First-principles data

Crystal & Space group & Theory & Volume [Å³/atom] \\
\hline
orthorhombic Al₃Ag₅ & Pmm2 & r²SCAN & 16.5 \\
monoclinic VInFeF₆ & C2 & r2SCAN+U & 16.6 \\
PtGa2Br8 & C2/m & r2SCAN+rVV10 & 31.2 \\
tetragonal Cu₃CoLa₂As₄ & P4̄m2 & r²SCAN & 18.1 \\
orthorhombic RuBr₃Cl & Cmcm & r2SCAN+rVV10 & 26.3 \\
Rh2AuAl3 & P4/mmm & r²SCAN & 14.2 \\
triclinic C₈H₁₀Cd₂N₄O₁₀S & P1̄ & r2SCAN+rVV10 & 10.5 \\
La3Y4Ag & P4/mmm & r²SCAN & 32.6 \\
rhombohedral ordered Mg₁.₅Zn₃.₅Ga & R3̄m & r²SCAN & 16.5 \\
tetragonal Ga₄InZn₃Sr₂ & P4̄m2 & r²SCAN & 21.1 \\
trigonal InErSrCl₆ & P3̄1c & r2SCAN+rVV10 & 31.8 \\
hexagonal Sr₃Ba₃Sb₄As₂ & P6̄2m & r2SCAN+rVV10 & 37.5 \\